1. orthorhombic Ge3 La2 Pd2 Si1 (Amm2, orthorhombic): HSE06 V/N 20.6 Å³/atom
2. rhombohedral Co4 Ni1 Pd2 (R3m, rhombohedral): MACE-MPA-0 (machine-learned potential) V/N 12.4 Å³/atom